decomposition of surface-bound C2H6 to 2 surface-bound CH3 fragments on the Ru(0001) facet by harmonic transition-state theory on optB88-vdW//rev-vdW-DF2 (remark: the same calculation in rev-vdW-DF2 missed its lab check on barriers) -> log10 of the forward rate constant in s⁻¹ (200 °C) -9.7, log10 of the forward rate constant in s⁻¹ (300 °C) -6.0, log10 of the forward rate constant in s⁻¹ (400 °C) -3.4, log10 of the backward rate constant in s⁻¹ (300 °C, per site at unit coverages) -7.9, log10 of the reaction probability per collision from the gas (300 °C) -17.6
*SiHF → *SiF + *H on t-MoSi2(112) (tetragonal phase, Si-terminated) by harmonic transition-state theory on RPBE//rev-vdW-DF2 (remark: the surface itself rearranges) -> log10 of the forward rate constant in s⁻¹ (200 °C) 5.3, log10 of the forward rate constant in s⁻¹ (300 °C) 6.5, log10 of the forward rate constant in s⁻¹ (400 °C) 7.4, log10 of the backward rate constant in s⁻¹ (300 °C, per site at unit coverages) 5.0
the reaction AlF* → Al* + F* on Al/Rh-terminated RhAl(110) by harmonic transition-state theory on r2SCAN+rVV10//rev-vdW-DF2 (remark: the same calculation in rev-vdW-DF2 missed its lab check on barriers) -> log10 of the forward rate constant in s⁻¹ (200 °C) -7.0, log10 of the forward rate constant in s⁻¹ (300 °C) -3.6, log10 of the forward rate constant in s⁻¹ (400 °C) -1.2, log10 of the backward rate constant in s⁻¹ (300 °C, per site at unit coverages) 9.6, log10 of the reaction probability per collision from the gas (300 °C) 0.0
dissociation of adsorbed AlH2Cl into adsorbed AlH2 and Cl on Mo(110) by harmonic transition-state theory on RPBE//rev-vdW-DF2 (remark: no saddle, as the path falls straight to the products) -> log10 of the forward rate constant in s⁻¹ (200 °C) 8.8, log10 of the forward rate constant in s⁻¹ (300 °C) 9.4, log10 of the forward rate constant in s⁻¹ (400 °C) 9.8, log10 of the backward rate constant in s⁻¹ (300 °C, per site at unit coverages) 10.0, log10 of the reaction probability per collision from the gas (300 °C) 0.0
surface reaction CH3NC(CH3)NC(ads) + O(ads) → CH2NC(CH3)NC(ads) + OH(ads) on Ir(111) by harmonic transition-state theory on RPBE//rev-vdW-DF2 -> log10 of the forward rate constant in s⁻¹ (200 °C, per site at unit coverages) -0.6, log10 of the forward rate constant in s⁻¹ (300 °C, per site at unit coverages) 1.7, log10 of the forward rate constant in s⁻¹ (400 °C, per site at unit coverages) 3.3, log10 of the backward rate constant in s⁻¹ (300 °C, per site at unit coverages) 1.5
the reaction SiClF3* → SiF3* + Cl* on Si-terminated MnP-type RhSi(011) (axes b < a < c) by harmonic transition-state theory on RPBE//rev-vdW-DF2 (remark: the reactant is unbound in this method, so this means little) -> log10 of the forward rate constant in s⁻¹ (200 °C) 1.6, log10 of the forward rate constant in s⁻¹ (300 °C) 3.5, log10 of the forward rate constant in s⁻¹ (400 °C) 4.7
elementary step Mo(NH)(CO)3* → MoN(CO)3* + H* on β-Mo2N(001) (Mo/N termination) by harmonic transition-state theory on optB88-vdW//rev-vdW-DF2 (remark: the same calculation in rev-vdW-DF2 missed its lab check on barriers) -> log10 of the forward rate constant in s⁻¹ (200 °C) -0.5, log10 of the forward rate constant in s⁻¹ (300 °C) 2.0, log10 of the forward rate constant in s⁻¹ (400 °C) 3.7, log10 of the backward rate constant in s⁻¹ (300 °C, per site at unit coverages) 2.9
surface reaction SiHF3_ads → SiF3_ads + H_ads on C54-type TiSi2(131) terminated by both Si and Ti atoms (axis convention a < b < c) by harmonic transition-state theory on r2SCAN+rVV10//rev-vdW-DF2 (remark: the same calculation in rev-vdW-DF2 missed its lab check on barriers; no saddle, as the path falls straight to the products) -> log10 of the forward rate constant in s⁻¹ (200 °C) 12.5, log10 of the forward rate constant in s⁻¹ (300 °C) 12.5, log10 of the forward rate constant in s⁻¹ (400 °C) 12.5, log10 of the backward rate constant in s⁻¹ (300 °C, per site at unit coverages) 10.0, log10 of the reaction probability per collision from the gas (300 °C) 0.0
surface dissociation step CH3CH(CH3)OH* + * → CH3CH(CH3)O* + H* on N/Ti-terminated TiN(100) by harmonic transition-state theory on RPBE//rev-vdW-DF2 -> log10 of the forward rate constant in s⁻¹ (200 °C) 9.0, log10 of the forward rate constant in s⁻¹ (300 °C) 9.6, log10 of the forward rate constant in s⁻¹ (400 °C) 10.1, log10 of the backward rate constant in s⁻¹ (300 °C, per site at unit coverages) 6.1, log10 of the reaction probability per collision from the gas (300 °C) -6.9
reaction CH3C(CH2)CH3* → CH3C(CH2)CH2* + H* on Al-terminated RuAl(100) precovered with 1.9 tmm per nm², 1.07 nm² cell, tmm: trimethylenemethane by harmonic transition-state theory on RPBE//rev-vdW-DF2 (remark: the reactant is unbound in this method, so this means little) -> log10 of the forward rate constant in s⁻¹ (200 °C) 3.1, log10 of the forward rate constant in s⁻¹ (300 °C) 4.8, log10 of the forward rate constant in s⁻¹ (400 °C) 6.1
*TiI4 → *TiI3 + *I on Al3Ti(110) (Al-terminated) by harmonic transition-state theory on rev-vdW-DF2 (remark: this method missed its lab check on barriers) -> log10 of the forward rate constant in s⁻¹ (200 °C) 11.6, log10 of the forward rate constant in s⁻¹ (300 °C) 11.8, log10 of the forward rate constant in s⁻¹ (400 °C) 11.9, log10 of the backward rate constant in s⁻¹ (300 °C, per site at unit coverages) 10.3, log10 of the reaction probability per collision from the gas (300 °C) 0.0
reaction of adsorbed Zn(C2H5) with adsorbed RhCl3 to form adsorbed Zn(C2H5)Cl and RhCl2 on Rh(111) by harmonic transition-state theory on optB88-vdW//rev-vdW-DF2 (remark: the same calculation in rev-vdW-DF2 missed its lab check on barriers; only an estimate, as no saddle converged; a reactant or product has no intact minimum) -> log10 of the forward rate constant in s⁻¹ (200 °C, per site at unit coverages) 12.2, log10 of the forward rate constant in s⁻¹ (300 °C, per site at unit coverages) 12.2, log10 of the forward rate constant in s⁻¹ (400 °C, per site at unit coverages) 12.2
splitting of CHNC* into co-products CH* and CN* on the (111) face of nickel by harmonic transition-state theory on RPBE//rev-vdW-DF2 -> log10 of the forward rate constant in s⁻¹ (200 °C) 9.5, log10 of the forward rate constant in s⁻¹ (300 °C) 10.2, log10 of the forward rate constant in s⁻¹ (400 °C) 10.7, log10 of the backward rate constant in s⁻¹ (300 °C, per site at unit coverages) 3.9
surface reaction CHCHCHCHCH(ads) + O(ads) → CHCHCHCCH(ads) + OH(ads) on Cu(111) by harmonic transition-state theory on r2SCAN+rVV10//rev-vdW-DF2 (remark: the same calculation in rev-vdW-DF2 missed its lab check on barriers) -> log10 of the forward rate constant in s⁻¹ (200 °C, per site at unit coverages) -0.4, log10 of the forward rate constant in s⁻¹ (300 °C, per site at unit coverages) 2.0, log10 of the forward rate constant in s⁻¹ (400 °C, per site at unit coverages) 3.8, log10 of the backward rate constant in s⁻¹ (300 °C, per site at unit coverages) 0.1
the reaction Al(CH3CH(CH2)CH3)Br2* → AlBr2* + CH3CH(CH2)CH3* on Al-terminated Al3Ta(110) by harmonic transition-state theory on rev-vdW-DF2 (remark: this method missed its lab check on barriers) -> log10 of the forward rate constant in s⁻¹ (200 °C) 6.8, log10 of the forward rate constant in s⁻¹ (300 °C) 7.8, log10 of the forward rate constant in s⁻¹ (400 °C) 8.6, log10 of the backward rate constant in s⁻¹ (300 °C, per site at unit coverages) 11.8, log10 of the reaction probability per collision from the gas (300 °C) 0.0
splitting of CHCHCCCHCHCC* into CCCHCHCC* + C2H2* on the mixed aluminum/iridium-terminated IrAl(110) surface by harmonic transition-state theory on optB88-vdW//rev-vdW-DF2 (remark: the same calculation in rev-vdW-DF2 missed its lab check on barriers) -> log10 of the forward rate constant in s⁻¹ (200 °C) -2.5, log10 of the forward rate constant in s⁻¹ (300 °C) 0.3, log10 of the forward rate constant in s⁻¹ (400 °C) 2.2, log10 of the backward rate constant in s⁻¹ (300 °C, per site at unit coverages) 1.0
dissociation of Al(CH3)3* into Al(CH3)2* and CH3* on the Al/Sc-terminated Al3Sc(111) surface precovered with 10.3 Sc atoms per nm², 1.16 nm² cell by harmonic transition-state theory on RPBE//rev-vdW-DF2 (remark: the surface itself rearranges; the program warned about an electronic state; the barrier may be too high, as the path starts above the reactants' lowest state; may be too fast, as any rise to the separated fragments isn't counted) -> log10 of the forward rate constant in s⁻¹ (200 °C) 5.2, log10 of the forward rate constant in s⁻¹ (300 °C) 6.7, log10 of the forward rate constant in s⁻¹ (400 °C) 7.7
the reaction Ni(CO)4* → Ni(CO)3* + CO* on Ni/Si-terminated NiSi(111) precovered with 2.6 H per nm², 1.16 nm² cell by harmonic transition-state theory on RPBE//rev-vdW-DF2 (remark: an adsorbed state may be short-lived; only an estimate, as no saddle converged; may be too fast, as any rise to the separated fragments isn't counted; the reactant is unbound in this method, so this means little) -> log10 of the forward rate constant in s⁻¹ (200 °C) 12.0, log10 of the forward rate constant in s⁻¹ (300 °C) 12.1, log10 of the forward rate constant in s⁻¹ (400 °C) 12.1